First-principles data

Compound; System; Theory; Remark; Result
bare Ru(0001); "reaction Hf(NMe2)4 → C8H23HfN4* + H* (by C-H scission; Hf(NMe2)4 = tetrakis(dimethylamido)hafnium) at a full inhibitor layer of acetic acid (bound by AcOH → C2H3O2* + ½ H2; 7.6 per nm²), 1.57 nm² cell, gas at 10 Pa"; transition-state theory on r2SCAN+rVV10; "not checked against measurements; a higher saddle may lie on the way; a product has no bond to the surface, and might desorb; assumes that the H is carried off; the inhibitors move aside, over an unknown barrier; with estimated vibrations"; "log10 of the net rate per site in s⁻¹, ignoring competing reactions (150 °C) -30.8; log10 of the net rate per site in s⁻¹, ignoring competing reactions (250 °C) -26.2; log10 of the net rate per site in s⁻¹, ignoring competing reactions (350 °C) -23.0"
a free-standing (210) film of 19 cation layers cut from rock salt (Fm-3m) MgO; bare; LDA on r2SCAN+rVV10 geometries; not checked against measurements; "surface energy (mean of both faces) 1.94 J/m²; energy relative to the bulk rock salt (Fm-3m) phase 249.7 meV per cation; magnitude of the difference between its faces' vacuum levels 0.00 eV"
bare molybdenum(110); "reaction Hf(NMe2)4 → C8H23HfN4* + H* (by C-H scission; Hf(NMe2)4 = tetrakis(dimethylamido)hafnium) at a full inhibitor layer of aniline (bound by aniline → C6H6N* + ½ H2; 2.6 per nm²), 1.54 nm² supercell, gas pressure 10 Pa"; transition-state theory on r2SCAN+rVV10; "not checked against measurements; a product has no bond to the surface, and might desorb; assumes that the H is carried off; with estimated vibrations"; "log10 of the net rate per site in s⁻¹, ignoring competing reactions (150 °C) -14.2; log10 of the net rate per site in s⁻¹, ignoring competing reactions (250 °C) -12.7; log10 of the net rate per site in s⁻¹, ignoring competing reactions (350 °C) -11.6"
a-InGaZnO4 cooled at a rate of 3 × 10¹² K/s; "In atom (bonded to 5 O; 3.83 Å from the defect) at an O vacancy holding one H (charge +1; as H on metal; the missing O was bonded to 3 Ga; nearest metals Ga at 1.6 Å, Ga at 2.1 Å, Ga at 2.7 Å, Ga at 2.8 Å and In at 3.3 Å)"; r²SCAN; "not checked against measurements; a learned potential made the glass; includes a lasting rearrangement of the glass; without the cell's charged background, about 0.2 eV higher per unit of positive charge; with the core hole its sign may differ"; "initial-state In 1s binding-energy shift (relative to its element's mean in the defect-free film) -0.06 eV; initial-state In 1s binding-energy shift (relative to the same atom without the defect) -0.07 eV"
protonolysis reaction HfF4(g) + HI(g) → HfF3I(g) + HF(g); -; CCSD(T)//ωB97X-D3(BJ); the same calculation in ωB97M-V missed its lab check on transition metals' reaction enthalpies; reaction enthalpy at 298 K 35.7 kJ/mol
gas-phase reaction SiCl4 + H2S → SiCl3(SH) + HCl; -; r2SCAN-D4//PBE0-D3(BJ); not checked against measurements; reaction enthalpy at 298 K 31.8 kJ/mol
the aqueous cleavage of the Si-C bond of SiF3-CH3 (a cluster model of a low-k organosilicate) by HF; 3 further explicit waters, etchant at 1 mol/L, associative path; ωB97M-V/SMD//B3LYP-D4; "this method missed its lab check; the change with temperature is unreliable"; "Gibbs energy barrier at 80 °C (largest rise from the reactants or any minimum reached first) 151.1 kJ/mol; log10 of the Eyring rate per bond in s⁻¹ (80 °C, 1 mol/L of etchant) -9.5"
O at an interstitial site in amorphous In-Ga-Zn oxide (In:Ga:Zn = 1:1:2 at. ratio); charge -1, with O bonded to Zn at 1.89 Å, Ga at 1.98 Å, Zn at 2.09 Å, In at 2.20 Å; r²SCAN; a learned potential made the glass; Bader charge of that O -1.29 e
reactant complex of the gas-phase oxidative addition Rh(C2H4)(acac) + SiH2Cl2 → RhH(SiHCl2)(C2H4)(acac); "singlet; acac: acetylacetonate"; PW6B95-D3(BJ)//ωB97X-D3(BJ); not checked against measurements; enthalpy at 298 K relative to the separated reactants -79.6 kJ/mol
gas-phase electron-impact dissociative ionization e + SiH2(SH) → SiH2⁺ + SH + 2e; -; r2SCAN-D4//ωB97X-D3(BJ); not checked against measurements; thermochemical threshold energy at 0 K 12.04 eV
gaseous SnFI; name: fluoroiodotin; B2GP-PLYP-D3(BJ)//ωB97X-D3(BJ); "not checked against measurements; probably a little low, as the bonds to iodine come out too short"; "vertical electron affinity 1.26 eV; anion vertical detachment energy 1.56 eV"
Cu(H2PO4)(H2O)5+ + H2PO4- = Cu(H2PO4)2(H2O)4 + H2O (aqueous); ligand, in any protonation state: phosphate; ωB97M-V/SMD//B3LYP-D4 with no outer waters; "this method missed its lab check; the method's mean absolute error on like measurements is 8.1 log units"; "log10 of the binding constant at 25 °C 7.8; standard Gibbs energy of reaction at 25 °C -44.8 kJ/mol"